Relaxed structures from a DFT study of Ti on Hf's site next to a vacancy of O in HfSiO4 (I41/amd)

They can include metastable forms and reference structures, such as a clean host or a free molecule. Learned potentials proposed many of the starting structures, and made any amorphous part.

A periodic cell (Hf29O119Si30Ti, charge +2), relaxed in HSE06:
179
Lattice="9.8859 3.2953 8.9375 3.2953 -9.8859 -8.9375 -3.2953 9.8859 -8.9375" pbc="T T T"
O 0.003 1.172 -15.962
O 1.222 -3.31 -14.489
O 1.221 -0.008 -13.811
Hf 3.31 0.019 -13.402
Si -0.002 3.286 -13.385
O 3.294 2.094 -12.988
O 3.298 -2.054 -12.944
O -0.002 2.075 -12.322
O -0.011 4.505 -12.328
Si 3.298 -3.272 -11.876
Si 3.287 3.307 -11.913
O 2.082 0.023 -11.493
O 4.517 0.025 -11.497
O -2.081 6.621 -11.537
O 2.076 3.303 -10.832
O 4.501 3.303 -10.837
O 2.13 -3.306 -10.746
O 4.466 -3.298 -10.744
Si 3.3 0.053 -10.444
Hf -0.012 3.292 -10.414
Hf 6.573 3.284 -10.411
O 6.587 -1.207 -10.015
O -0.006 1.206 -10.026
O 6.579 1.211 -10.006
O -0.008 5.368 -10.013
O 3.292 -7.815 -9.419
O 3.3 -1.202 -9.366
O 3.28 5.388 -9.357
O 3.299 1.214 -9.326
Ti 3.3 -2.997 -8.964
Si 6.587 -0.001 -8.931
Hf 9.889 3.205 -8.879
Hf 3.286 3.32 -8.933
Si 0.006 6.587 -8.946
O 1.316 -3.27 -8.532
O 5.274 -3.247 -8.524
O 1.201 3.252 -8.498
O 5.37 3.302 -8.519
O 7.802 3.29 -8.495
O 5.306 -6.56 -7.906
O 1.215 -0.019 -7.893
O 5.364 -0.005 -7.861
O 7.796 -0.005 -7.852
O -1.203 6.598 -7.861
O 1.216 6.601 -7.862
Si 6.517 -3.283 -7.461
Hf 3.304 6.603 -7.457
Hf 3.294 -6.676 -7.36
Hf 3.308 0.052 -7.415
Si -0.014 3.25 -7.427
Si 6.58 3.294 -7.436
O 3.294 -4.544 -7.225
O 3.283 -2.098 -7.108
O 3.289 2.102 -7.023
O 9.89 2.051 -7.014
O 3.289 4.523 -7.036
O 6.556 -4.509 -6.398
O 6.558 -2.08 -6.375
O 6.566 2.082 -6.361
O -0.009 4.511 -6.389
O 6.596 4.51 -6.364
O 0.021 8.696 -6.354
O -0.004 2.065 -6.281
Si 3.291 -3.369 -6.069
Si 3.286 3.32 -5.951
Hf 0.006 6.641 -5.978
Hf 6.577 6.581 -5.954
Hf 6.604 -6.577 -5.95
Hf 6.59 0 -5.949
Si 9.89 3.258 -5.934
O 2.08 6.608 -5.552
O 4.498 -6.603 -5.542
O 2.043 0.045 -5.546
O 4.475 0.008 -5.549
O 8.676 -0.015 -5.539
O 4.507 6.602 -5.54
O 8.681 6.574 -5.544
O 4.489 -3.352 -4.962
O 2.085 -3.341 -4.967
O 8.663 -3.305 -4.883
O 2.061 3.316 -4.886
O 4.492 3.311 -4.872
O 8.672 3.277 -4.874
O 2.103 9.895 -4.882
Hf 6.574 -3.293 -4.491
Si 3.264 0.008 -4.465
Si 9.896 -0.007 -4.473
Hf 6.582 3.292 -4.462
Hf -0.013 3.464 -4.53
Si 3.287 6.606 -4.469
O 6.587 -5.375 -4.065
O 6.582 -1.215 -4.06
O 6.585 1.208 -4.055
O 0.003 5.442 -4.067
O 6.587 5.384 -4.056
O 6.594 7.81 -4.055
O 9.929 -5.377 -3.383
O 3.282 -1.224 -3.418
O 9.907 -1.213 -3.389
O 3.244 1.211 -3.378
O 9.918 1.203 -3.395
O 3.269 5.396 -3.388
O 3.278 7.814 -3.387
O 0.002 1.492 -3.349
Hf 3.302 -3.3 -3.017
Hf 9.864 -3.29 -2.978
Si 6.594 -0.005 -2.979
Hf 3.297 3.314 -2.973
Hf 9.88 3.287 -2.982
Si 6.587 6.591 -2.975
Hf 3.309 9.897 -2.976
O 5.369 -3.293 -2.593
O 7.793 -3.299 -2.571
O 5.373 3.288 -2.567
O 7.799 3.29 -2.563
O 5.399 9.916 -2.577
O 11.935 -3.149 -2.539
O 1.233 3.451 -2.527
Si -0.005 2.593 -1.988
O 5.383 -0.005 -1.902
O 7.81 0 -1.905
O 5.369 6.592 -1.904
O 7.796 6.582 -1.895
O 1.226 -0.157 -1.823
Si 6.578 -3.289 -1.503
Hf 3.319 -0.016 -1.472
Hf 9.897 -0.014 -1.498
Si 6.584 3.287 -1.491
Hf 3.287 6.597 -1.486
Si 6.607 9.868 -1.495
O 9.917 -4.514 -1.081
O 3.316 -2.093 -1.09
O 9.867 -2.081 -1.07
O 3.26 2.082 -1.078
O 9.9 2.069 -1.097
O 3.309 4.52 -1.068
O 6.594 -2.08 -0.42
O 6.583 2.078 -0.411
O 6.569 4.496 -0.41
O 6.604 8.646 -0.433
O 6.602 11.047 -0.378
Si 9.916 -3.3 -0.007
Hf 6.618 -0.001 0.001
Si 3.259 3.299 -0.007
Si 9.886 3.282 -0.038
Hf 6.563 6.574 0.001
O 2.093 0 0.442
O 4.526 0.009 0.42
O 8.74 -0.009 0.396
O 8.658 6.538 0.44
O 4.441 6.597 0.402
O 11.166 -3.273 1.03
O 8.676 3.273 1.048
O 8.71 -3.316 1.083
O 4.466 3.28 1.085
Si 3.315 0.019 1.499
Si 9.961 -0.031 1.461
Hf 6.561 3.293 1.477
Hf 6.592 9.847 1.493
O 6.619 -1.203 1.897
O 6.623 1.221 1.905
O 6.562 5.365 1.898
O 6.571 7.783 1.892
O 9.922 -1.231 2.548
O 9.915 1.184 2.543
O 3.297 1.233 2.572
Hf 9.877 3.22 2.85
Si 6.613 0.006 2.979
Si 6.573 6.576 2.975
O 5.398 3.3 3.392
O 7.842 3.339 3.396
O 7.802 6.594 4.039
O 7.832 0.006 4.051
Hf 9.903 -0.017 4.452
Si 6.618 3.304 4.468
O 9.893 2.235 4.808
O 6.605 2.087 5.54
Si 9.889 3.21 6.073
O 8.667 3.141 7.115

A periodic cell (Hf29O119Si30Ti, charge +1, net moment 1 μB), relaxed in HSE06:
179
Lattice="9.8859 3.2953 8.9375 3.2953 -9.8859 -8.9375 -3.2953 9.8859 -8.9375" pbc="T T T"
O -0.001 1.182 -15.993
Si 0.001 -0.003 -14.887
O 1.222 -3.309 -14.487
O 1.215 0.004 -13.814
Hf 3.3 0.021 -13.398
Si 0 3.298 -13.39
O 3.298 -2.059 -12.956
O 3.294 2.092 -12.985
O 0.002 2.082 -12.32
O -0.009 4.506 -12.31
Si 3.299 -3.288 -11.903
Si 3.293 3.309 -11.915
O 2.08 0.023 -11.494
O 4.51 0.023 -11.497
O -2.084 6.625 -11.526
O 2.105 -3.346 -10.803
O 4.491 -3.338 -10.801
O 2.082 3.31 -10.834
O 4.506 3.309 -10.84
Si 3.295 0.054 -10.433
Hf -0.002 3.289 -10.423
Hf 6.578 3.282 -10.413
O 6.59 -1.215 -10.016
O -0.009 1.202 -10.027
O 6.571 1.204 -10.009
O -0.003 5.366 -10.004
O 3.292 -7.89 -9.477
O 3.293 5.391 -9.353
O 3.295 -1.161 -9.343
O 3.296 1.242 -9.339
Hf 3.297 -3.14 -8.926
Si 6.586 -0.008 -8.933
Hf 9.883 3.238 -8.875
Hf 3.293 3.322 -8.935
Si 0.016 6.587 -8.941
O 1.215 -3.298 -8.541
O 5.373 -3.272 -8.531
O 1.211 3.249 -8.502
O 5.37 3.3 -8.52
O 7.794 3.273 -8.504
O 5.277 -6.573 -7.87
O 1.201 -0.017 -7.89
O 5.369 -0.005 -7.857
O 7.797 -0.01 -7.856
O -1.196 6.6 -7.859
O 1.228 6.601 -7.86
Si 6.588 -3.291 -7.455
Hf 3.329 6.603 -7.454
Hf 3.303 0.048 -7.428
Si -0.003 3.246 -7.434
Si 6.581 3.288 -7.439
Ti 3.295 -6.695 -7.287
O 3.293 -4.501 -7.211
O 3.278 -2.065 -7.033
O 3.293 2.102 -7.027
O 9.888 2.058 -7.004
O 3.298 4.524 -7.035
O 6.594 -4.506 -6.384
O 6.584 -2.082 -6.375
O 6.57 2.076 -6.363
O -0.001 4.506 -6.4
O 6.593 4.499 -6.364
O 0.016 8.691 -6.355
O -0.003 2.062 -6.289
Hf 6.561 -6.58 -5.962
Si 3.289 -3.362 -6.028
Hf 6.586 -0.002 -5.952
Si 3.294 3.316 -5.954
Hf 0.013 6.638 -5.983
Hf 6.621 6.576 -5.97
O 4.522 6.601 -5.551
O 4.51 -6.574 -5.516
O 4.474 0.02 -5.547
O 8.673 -0.013 -5.544
O 2.033 0.056 -5.542
O 2.092 6.603 -5.55
O 8.672 6.602 -5.518
O 4.494 -3.354 -4.932
O 2.078 -3.345 -4.936
O 8.672 -3.301 -4.883
O 2.067 3.314 -4.893
O 4.497 3.301 -4.873
O 8.673 3.293 -4.876
O 2.092 9.888 -4.878
Hf 6.582 -3.299 -4.485
Si 3.259 0.009 -4.469
Si 9.892 -0.005 -4.477
Hf 6.586 3.293 -4.465
Hf -0.006 3.453 -4.54
Si 3.308 6.601 -4.475
O 6.595 -5.37 -4.059
O 6.573 -1.216 -4.062
O 6.582 1.208 -4.056
O 0.007 5.434 -4.098
O 6.594 5.378 -4.055
O 6.594 7.812 -4.047
O 9.922 -5.378 -3.387
O 3.282 -1.224 -3.422
O 9.887 -1.215 -3.396
O 3.242 1.21 -3.378
O 9.906 1.204 -3.399
O 0 1.473 -3.378
O 3.3 5.388 -3.396
O 3.295 7.809 -3.391
Hf 3.303 -3.302 -3.003
Hf 9.874 -3.292 -2.976
Si 6.581 -0.005 -2.983
Hf 3.295 3.309 -2.97
Hf 9.88 3.293 -2.991
Si 6.596 6.588 -2.98
Hf 3.299 9.893 -2.976
O 5.376 -3.292 -2.582
O 7.802 -3.295 -2.568
O 11.945 -3.155 -2.558
O 5.369 3.287 -2.565
O 7.796 3.286 -2.561
O 1.228 3.439 -2.551
O 5.394 9.916 -2.573
Si -0.004 2.57 -2.006
O 5.37 -0.004 -1.906
O 7.797 -0.003 -1.911
O 5.381 6.585 -1.907
O 7.805 6.58 -1.898
O 1.227 -0.181 -1.842
Si 6.588 -3.287 -1.498
Hf 3.302 -0.015 -1.474
Hf 9.873 -0.022 -1.504
Si 6.58 3.286 -1.491
Hf 3.31 6.585 -1.491
Si 6.602 9.876 -1.488
O 9.947 -4.517 -1.08
O 3.323 -2.096 -1.088
O 9.89 -2.089 -1.069
O 3.232 2.079 -1.075
O 9.889 2.062 -1.098
O 3.286 4.51 -1.065
O 6.597 -2.078 -0.417
O 6.57 2.077 -0.412
O 6.57 4.495 -0.411
O 6.608 8.648 -0.433
O 6.597 11.052 -0.371
Si 9.968 -3.306 0.007
Hf 6.59 -0.001 -0.001
Si 3.208 3.292 0.009
Si 9.874 3.277 -0.038
Hf 6.588 6.577 -0.003
O 2.092 -0.016 0.434
O 4.514 0.008 0.421
O 8.674 -0.014 0.4
O 8.671 6.533 0.435
O 4.505 6.593 0.406
O 8.663 3.268 1.046
O 8.733 -3.316 1.072
O 11.195 -3.287 1.065
O 4.444 3.28 1.076
Si 3.304 0.015 1.5
Si 9.887 -0.04 1.468
Hf 6.537 3.295 1.478
Hf 6.593 9.862 1.492
O 6.604 -1.204 1.902
O 6.601 1.222 1.909
O 6.575 5.366 1.9
O 6.589 7.789 1.894
O 9.887 1.181 2.54
O 9.882 -1.229 2.562
O 3.293 1.224 2.575
Hf 9.868 3.217 2.851
Si 6.599 0.006 2.982
Si 6.582 6.58 2.974
O 5.387 3.302 3.385
O 7.833 3.336 3.397
O 7.808 6.593 4.037
O 7.819 0.011 4.053
Hf 9.894 -0.023 4.461
Si 6.602 3.303 4.463
O 9.887 2.219 4.8
O 6.59 2.084 5.534
Si 9.884 3.197 6.064
O 8.656 3.117 7.095

A periodic cell (Hf29O119Si30Ti), relaxed in HSE06:
179
Lattice="9.8859 3.2953 8.9375 3.2953 -9.8859 -8.9375 -3.2953 9.8859 -8.9375" pbc="T T T"
O 0.002 1.239 -15.973
Si 0.002 0.015 -14.899
O 1.211 -3.288 -14.487
O 1.216 0.01 -13.824
Hf 3.302 -0.007 -13.404
Si -0.002 3.302 -13.407
O 3.296 -2.083 -12.98
O 3.289 2.076 -12.994
O -0.003 2.081 -12.344
O -0.002 4.499 -12.321
Si 3.294 -3.291 -11.891
Hf 0.003 0 -11.917
Si 3.293 3.285 -11.913
O 2.086 -0.023 -11.499
O 4.512 -0.02 -11.5
O -2.076 6.598 -11.521
O 2.093 -3.299 -10.809
O 4.496 -3.3 -10.808
O 2.08 3.277 -10.836
O 4.505 3.278 -10.836
Si 3.291 -6.489 -10.381
Si 3.299 -0.049 -10.422
Hf -0.009 3.299 -10.423
Hf 6.59 3.296 -10.425
O 6.586 -1.215 -10.013
O -0.003 1.211 -10.018
O 6.596 1.213 -10.014
O -0.003 5.377 -10.02
O 3.283 5.364 -9.356
O 3.294 -7.73 -9.329
O 3.298 -1.279 -9.349
O 3.297 1.162 -9.342
O 3.293 -5.286 -9.246
Ti 3.295 -3.251 -8.925
Si 0.002 0.001 -8.939
Si 6.592 -0.001 -8.939
Hf 3.288 3.269 -8.934
Si -0.001 6.592 -8.948
O 1.3 -3.315 -8.509
O 5.291 -3.319 -8.51
O 1.202 3.29 -8.522
O 5.377 3.291 -8.523
O 7.806 3.305 -8.523
O 5.374 -6.572 -7.856
O 1.215 -0.005 -7.863
O 5.378 -0.008 -7.864
O 7.805 0.004 -7.863
O -1.212 6.595 -7.866
O 1.209 6.589 -7.866
Si 6.532 -3.298 -7.454
Hf 3.288 6.579 -7.453
Hf 3.294 -6.573 -7.436
Hf 3.297 -0.049 -7.448
Si -0.012 3.296 -7.444
Si 6.591 3.296 -7.448
O 3.295 -2.171 -7.096
O 3.288 2.062 -7.034
O 9.889 2.105 -7.045
O 3.285 4.491 -7.035
O 6.579 -4.513 -6.379
O 6.566 -2.085 -6.379
O -0.006 2.085 -6.367
O 6.588 2.083 -6.373
O -0.007 4.509 -6.365
O 6.594 4.51 -6.372
O 0.006 8.676 -6.37
Si 3.296 -3.478 -6.09
Hf 6.599 -6.592 -5.956
Hf 0.003 0.005 -5.96
Hf 6.591 -0.005 -5.961
Si 3.286 3.277 -5.958
Hf -0.001 6.593 -5.956
Hf 6.579 6.594 -5.956
O 4.501 -6.558 -5.556
O 2.086 -0.022 -5.554
O 4.506 -0.023 -5.555
O 8.678 6.624 -5.557
O 8.674 0.007 -5.546
O 2.081 6.588 -5.549
O 4.502 6.584 -5.544
O 4.496 -3.35 -4.937
O 2.095 -3.348 -4.937
O 8.664 -3.292 -4.881
O 2.076 3.285 -4.872
O 4.502 3.289 -4.883
O 8.674 3.301 -4.888
O 2.092 9.888 -4.887
Hf 6.568 -3.302 -4.482
Si 3.297 -0.012 -4.475
Si 9.887 0.004 -4.47
Hf -0.006 3.313 -4.451
Hf 6.587 3.293 -4.47
Si 3.289 6.587 -4.468
O 6.593 -5.388 -4.053
O 6.593 -1.216 -4.058
O 6.592 1.209 -4.056
O 6.59 5.38 -4.055
O 6.581 7.803 -4.057
O 0.004 1.232 -4.044
O -0.002 5.392 -4.048
O 9.889 -5.375 -3.388
O 3.297 -1.221 -3.4
O 9.891 -1.208 -3.393
O 3.295 1.205 -3.4
O 9.895 1.216 -3.393
O 3.286 5.376 -3.391
O 3.285 7.8 -3.393
Hf 3.296 -3.302 -3.031
Hf 9.878 -3.289 -2.973
Si 0.004 0.014 -2.977
Si 6.6 -0.005 -2.979
Hf 3.29 3.294 -2.973
Si 6.579 6.593 -2.976
Hf 3.305 9.883 -2.981
O 5.372 -3.299 -2.583
O 7.798 -3.303 -2.565
O 5.376 3.295 -2.566
O 7.802 3.295 -2.567
O 5.384 9.892 -2.567
O 11.967 -3.226 -2.529
O 1.206 3.365 -2.528
O 1.215 0.02 -1.897
O 5.387 -0.003 -1.902
O 7.813 -0.003 -1.901
O 5.366 6.592 -1.899
O 7.792 6.592 -1.9
Si 6.582 -3.307 -1.496
Hf 3.305 -0.007 -1.491
Hf 9.914 0 -1.486
Si 6.59 3.296 -1.49
Hf 3.266 6.588 -1.485
Si 6.6 9.897 -1.497
O 9.889 -4.506 -1.071
O 3.296 -2.081 -1.084
O 9.875 -2.08 -1.071
O 3.291 2.083 -1.075
O 9.894 2.081 -1.073
O 3.302 4.508 -1.07
O 6.588 -2.093 -0.418
O 6.596 2.082 -0.414
O 6.584 4.509 -0.412
O 6.595 8.684 -0.417
O 6.601 11.114 -0.421
Si 9.884 -3.292 0.004
Hf 0.005 0.024 -0.007
Hf 6.615 -0.005 -0.001
Si 3.294 3.295 0.003
Hf 6.568 6.597 0.002
O 2.089 0.009 0.414
O 4.521 -0.002 0.413
O 8.73 0.006 0.406
O 4.453 6.596 0.407
O 8.66 6.594 0.417
O 8.672 -3.304 1.08
O 11.1 -3.273 1.081
O 4.507 3.286 1.08
O 8.675 3.3 1.076
Si 3.306 0.001 1.488
Si 9.945 0.001 1.484
Hf 6.594 3.296 1.489
Hf 6.594 9.897 1.485
O 6.608 -1.216 1.897
O 6.61 1.209 1.898
O 6.576 5.383 1.902
O 6.578 7.807 1.902
O 9.899 -1.214 2.558
O 3.299 1.215 2.563
O 9.91 1.215 2.56
Si 6.605 -0.004 2.976
Si 6.581 6.595 2.982
O 5.383 3.294 3.395
O 7.807 3.301 3.394
O 7.816 -0.003 4.054
O 7.796 6.592 4.062
Hf 9.91 0.002 4.455
Si 6.595 3.298 4.472
O 9.892 2.096 4.884
O 6.597 2.085 5.547
O 8.679 3.315 7.041

A periodic cell (Hf29O119Si30Ti, charge +2), relaxed in DD-r2SCAN (26.9% exact exchange):
179
Lattice="9.8282 3.2761 8.9057 3.2761 -9.8282 -8.9057 -3.2761 9.8282 -8.9057" pbc="T T T"
O 0.002 1.166 -15.902
O 1.215 -3.291 -14.433
O 1.215 -0.008 -13.765
Hf 3.289 0.018 -13.354
Si -0.003 3.267 -13.338
O 3.278 -2.042 -12.892
O 3.273 2.08 -12.938
O -0.003 2.061 -12.283
O -0.012 4.48 -12.288
Si 3.267 3.288 -11.87
Si 3.278 -3.256 -11.833
O 4.492 0.024 -11.451
O -2.068 6.585 -11.492
O 2.068 0.022 -11.447
O 2.061 3.283 -10.797
O 4.475 3.283 -10.803
O 2.115 -3.29 -10.711
O 4.441 -3.281 -10.709
Si 3.28 0.05 -10.405
Hf -0.013 3.272 -10.377
Hf 6.533 3.265 -10.374
O 6.548 -1.201 -9.975
O -0.007 1.201 -9.986
O 6.54 1.206 -9.966
O -0.01 5.335 -9.973
O 3.272 -7.769 -9.386
O 3.279 -1.198 -9.335
O 3.279 1.208 -9.297
O 3.259 5.354 -9.327
Ti 3.279 -2.986 -8.929
Si 6.548 -0.001 -8.899
Hf 3.266 3.3 -8.9
Si 0.005 6.548 -8.913
Hf 9.83 3.186 -8.846
O 1.31 -3.251 -8.497
O 5.239 -3.228 -8.489
O 1.194 3.233 -8.464
O 5.336 3.283 -8.484
O 7.758 3.271 -8.461
O 5.275 -6.52 -7.883
O 1.209 -0.017 -7.868
O 5.331 -0.005 -7.837
O 7.752 -0.005 -7.828
O -1.199 6.56 -7.837
O 1.21 6.562 -7.838
Si 6.479 -3.264 -7.435
Hf 3.287 0.05 -7.39
Si -0.015 3.232 -7.401
Si 6.541 3.275 -7.41
Hf 3.284 6.565 -7.43
Hf 3.274 -6.637 -7.338
O 3.273 -4.516 -7.198
O 3.262 -2.084 -7.079
O 9.832 2.037 -6.985
O 3.269 2.088 -6.994
O 3.268 4.498 -7.006
O 6.518 -4.485 -6.38
O 6.518 -2.066 -6.356
O -0.01 4.486 -6.369
O -0.005 2.052 -6.262
O 6.527 2.068 -6.342
O 6.559 4.486 -6.346
O 0.02 8.644 -6.334
Si 3.271 -3.348 -6.046
Hf 0.004 6.6 -5.956
Hf 6.564 -6.538 -5.928
Hf 6.55 0 -5.928
Si 9.832 3.238 -5.913
Si 3.266 3.3 -5.929
Hf 6.538 6.544 -5.932
O 4.473 -6.563 -5.519
O 2.028 0.046 -5.521
O 4.45 0.008 -5.525
O 8.622 -0.014 -5.515
O 8.628 6.537 -5.522
O 2.066 6.57 -5.528
O 4.482 6.564 -5.516
O 2.07 -3.321 -4.953
O 4.464 -3.333 -4.948
O 8.609 -3.286 -4.868
O 2.047 3.295 -4.87
O 4.467 3.292 -4.858
O 8.62 3.257 -4.86
O 2.087 9.838 -4.869
Hf 6.534 -3.274 -4.475
Si 9.837 -0.006 -4.457
Hf -0.014 3.441 -4.513
Si 3.267 6.568 -4.453
Si 3.244 0.009 -4.449
Hf 6.544 3.273 -4.447
O 6.547 -5.342 -4.046
O 6.542 -1.209 -4.041
O 6.546 1.203 -4.037
O 0.003 5.408 -4.05
O 6.548 5.352 -4.037
O 6.556 7.768 -4.036
O 9.871 -5.343 -3.374
O 3.262 -1.218 -3.409
O 9.848 -1.207 -3.381
O 3.225 1.206 -3.37
O 9.861 1.197 -3.386
O 3.249 5.363 -3.38
O 3.257 7.77 -3.378
O 0.002 1.486 -3.336
Hf 3.282 -3.28 -3.006
Hf 9.804 -3.269 -2.966
Si 6.554 -0.004 -2.968
Hf 3.279 3.295 -2.962
Hf 9.822 3.268 -2.971
Si 6.548 6.554 -2.964
Hf 3.288 9.839 -2.965
O 5.335 -3.273 -2.579
O 7.748 -3.28 -2.558
O 5.34 3.269 -2.554
O 5.364 9.86 -2.563
O 11.863 -3.128 -2.523
O 7.755 3.271 -2.549
O 1.227 3.433 -2.511
Si -0.006 2.582 -1.978
O 5.349 -0.005 -1.899
O 7.766 0.001 -1.903
O 7.751 6.544 -1.892
O 5.335 6.554 -1.902
O 1.219 -0.154 -1.821
Si 6.538 -3.27 -1.496
Hf 3.3 -0.015 -1.466
Hf 9.838 -0.013 -1.493
Si 6.545 3.268 -1.486
Hf 3.267 6.559 -1.482
Si 6.567 9.81 -1.489
O 9.859 -4.489 -1.073
O 3.295 -2.079 -1.081
O 9.803 -2.066 -1.062
O 3.24 2.069 -1.07
O 9.841 2.056 -1.088
O 3.294 4.496 -1.06
O 6.554 -2.066 -0.422
O 6.545 2.064 -0.414
O 6.53 4.472 -0.413
O 6.565 8.594 -0.435
O 6.563 10.985 -0.38
Si 9.855 -3.28 -0.007
Hf 6.58 -0.001 0.001
Si 3.241 3.281 -0.007
Si 9.827 3.264 -0.036
Hf 6.523 6.535 0.001
O 2.078 0 0.444
O 4.501 0.009 0.423
O 8.686 -0.008 0.398
O 8.604 6.5 0.443
O 4.416 6.56 0.404
O 11.1 -3.251 1.021
O 8.623 3.256 1.042
O 8.655 -3.297 1.076
O 4.442 3.26 1.078
Si 3.295 0.019 1.494
Si 9.902 -0.03 1.456
Hf 6.522 3.274 1.472
Hf 6.553 9.789 1.488
O 6.58 -1.197 1.894
O 6.585 1.216 1.903
O 6.523 5.332 1.896
O 6.532 7.739 1.891
O 9.863 -1.225 2.535
O 9.857 1.178 2.53
O 3.275 1.228 2.559
Hf 9.819 3.204 2.843
Si 6.573 0.007 2.969
Si 6.534 6.537 2.966
O 5.364 3.281 3.385
O 7.798 3.321 3.39
O 7.786 0.007 4.033
O 7.756 6.554 4.023
Hf 9.844 -0.013 4.437
Si 6.578 3.286 4.453
O 9.834 2.218 4.794
O 6.566 2.074 5.516
Si 9.831 3.192 6.049
O 8.614 3.125 7.085

A periodic cell (Hf29O119Si30Ti, charge +1, net moment 1 μB), relaxed in DD-r2SCAN (26.9% exact exchange):
179
Lattice="9.8282 3.2761 8.9057 3.2761 -9.8282 -8.9057 -3.2761 9.8282 -8.9057" pbc="T T T"
O 0 1.172 -15.93
Si 0.002 -0.005 -14.831
O 1.218 -3.292 -14.428
O 1.211 0.002 -13.765
Hf 3.281 0.019 -13.347
Si 0.001 3.277 -13.341
O 3.279 -2.047 -12.903
O 3.277 2.077 -12.932
O 0.003 2.067 -12.277
O -0.008 4.48 -12.267
Si 3.281 -3.271 -11.859
Si 3.275 3.288 -11.87
O -2.069 6.588 -11.478
O 2.067 0.021 -11.446
O 4.487 0.021 -11.448
O 2.092 -3.329 -10.766
O 4.468 -3.322 -10.764
O 2.069 3.289 -10.796
O 4.482 3.288 -10.802
Si 3.277 0.051 -10.392
Hf -0.001 3.268 -10.383
Hf 6.54 3.262 -10.372
O 6.552 -1.211 -9.973
O -0.008 1.195 -9.984
O 6.533 1.197 -9.966
O -0.003 5.331 -9.961
O 3.274 -7.84 -9.44
O 3.276 -1.16 -9.311
O 3.278 1.233 -9.306
O 3.274 5.356 -9.321
Hf 3.278 -3.129 -8.893
Si 6.549 -0.009 -8.898
Hf 3.274 3.3 -8.9
Si 0.016 6.547 -8.906
Hf 9.827 3.218 -8.838
O 1.211 -3.282 -8.503
O 5.341 -3.255 -8.494
O 1.206 3.228 -8.465
O 5.338 3.28 -8.482
O 7.751 3.252 -8.467
O 1.197 -0.017 -7.862
O 5.247 -6.535 -7.844
O 5.336 -0.008 -7.83
O 7.755 -0.012 -7.829
O -1.19 6.559 -7.832
O 1.223 6.56 -7.834
Si 6.551 -3.273 -7.425
Hf 3.284 0.043 -7.4
Si -0.002 3.226 -7.404
Si 6.543 3.267 -7.409
Hf 3.31 6.563 -7.425
Ti 3.277 -6.654 -7.265
O 3.275 -4.48 -7.179
O 3.259 -2.056 -7.002
O 9.831 2.041 -6.972
O 3.274 2.086 -6.995
O 3.279 4.497 -7.002
O 6.558 -4.483 -6.363
O 6.545 -2.07 -6.353
O 0 4.48 -6.377
O -0.002 2.048 -6.267
O 6.533 2.061 -6.341
O 6.556 4.473 -6.342
O 0.017 8.637 -6.334
Si 3.271 -3.346 -6.004
Hf 0.014 6.596 -5.958
Hf 6.525 -6.544 -5.937
Hf 6.548 -0.004 -5.928
Si 3.276 3.294 -5.93
Hf 6.584 6.537 -5.945
O 4.487 -6.537 -5.489
O 4.451 0.018 -5.52
O 8.621 -0.014 -5.517
O 2.02 0.055 -5.514
O 2.079 6.563 -5.523
O 4.499 6.561 -5.523
O 8.62 6.562 -5.492
O 2.065 -3.329 -4.92
O 4.471 -3.338 -4.916
O 8.62 -3.283 -4.866
O 2.055 3.291 -4.875
O 4.474 3.28 -4.856
O 8.621 3.272 -4.859
O 2.079 9.829 -4.861
Hf 6.544 -3.281 -4.466
Si 9.835 -0.006 -4.458
Hf -0.005 3.429 -4.52
Si 3.289 6.561 -4.456
Si 3.242 0.008 -4.45
Hf 6.549 3.273 -4.447
O 0.008 5.399 -4.078
O 6.558 -5.339 -4.037
O 6.535 -1.212 -4.04
O 6.545 1.202 -4.035
O 6.556 5.344 -4.034
O 6.556 7.768 -4.025
O 9.865 -5.346 -3.375
O 3.264 -1.22 -3.41
O 9.83 -1.211 -3.384
O 3.223 1.204 -3.366
O 9.85 1.197 -3.387
O 0 1.468 -3.36
O 3.282 5.353 -3.385
O 3.276 7.763 -3.379
Hf 3.284 -3.285 -2.989
Hf 9.815 -3.273 -2.961
Si 6.543 -0.006 -2.97
Hf 3.279 3.289 -2.956
Hf 9.824 3.272 -2.977
Si 6.559 6.549 -2.966
Hf 3.281 9.834 -2.963
O 5.344 -3.275 -2.566
O 7.758 -3.278 -2.552
O 5.361 9.859 -2.556
O 11.874 -3.133 -2.539
O 5.338 3.266 -2.549
O 7.754 3.266 -2.545
O 1.224 3.423 -2.532
Si -0.003 2.561 -1.992
O 5.338 -0.005 -1.9
O 7.754 -0.004 -1.905
O 5.349 6.545 -1.901
O 7.762 6.54 -1.892
O 1.221 -0.178 -1.837
Si 6.549 -3.269 -1.489
Hf 3.283 -0.017 -1.465
Hf 9.816 -0.023 -1.496
Si 6.543 3.266 -1.482
Hf 3.292 6.546 -1.483
Si 6.565 9.818 -1.48
O 9.89 -4.493 -1.069
O 3.304 -2.083 -1.077
O 9.828 -2.077 -1.058
O 9.833 2.048 -1.086
O 3.213 2.064 -1.064
O 3.274 4.484 -1.055
O 6.559 -2.066 -0.417
O 6.533 2.062 -0.412
O 6.533 4.47 -0.41
O 6.571 8.595 -0.433
O 6.56 10.989 -0.37
Si 9.908 -3.288 0.01
Hf 6.553 -0.002 0.002
Si 3.192 3.272 0.011
Si 9.817 3.257 -0.034
Hf 6.551 6.537 0
O 2.079 -0.018 0.439
O 4.49 0.007 0.426
O 8.622 -0.014 0.406
O 8.619 6.494 0.441
O 4.481 6.554 0.412
O 8.611 3.249 1.043
O 8.679 -3.3 1.067
O 11.131 -3.267 1.06
O 4.422 3.258 1.071
Si 3.286 0.013 1.497
Si 9.83 -0.041 1.466
Hf 6.501 3.274 1.475
Hf 6.556 9.804 1.49
O 6.566 -1.2 1.902
O 6.564 1.216 1.91
O 6.538 5.332 1.9
O 6.552 7.744 1.895
O 9.831 1.174 2.53
O 9.824 -1.224 2.552
O 3.275 1.217 2.565
Hf 9.811 3.198 2.846
Si 6.561 0.005 2.975
Si 6.544 6.54 2.967
O 5.354 3.281 3.381
O 7.79 3.317 3.394
O 7.775 0.01 4.038
O 7.765 6.551 4.023
Hf 9.837 -0.02 4.448
Si 6.564 3.283 4.451
O 9.83 2.203 4.789
O 6.552 2.07 5.514
Si 9.828 3.178 6.044
O 8.605 3.101 7.068
